Simulation summary

BaAu2 in I41/amd, (110) surface, 9.4 Å film
functional: GGA-PBEsol
vacuum work function: 2.85 eV

In₂ZnPd₈, (110)-oriented film, thickness t ≈ 12 Å (ordered-cell indices), Tl substitution at the outermost In sites
functional: HSE
vacuum work function: 4.35 eV

VTaHfC₂ in R3m, (112̄0) facet, 6.2 Å thick film
functional: r²SCAN
vacuum work function: 3.34 eV

Zr₃Hf₂C₂N₃ in I4/mmm, (110) facet, 6.9 Å thick film
functional: r²SCAN
vacuum work function: 2.60 eV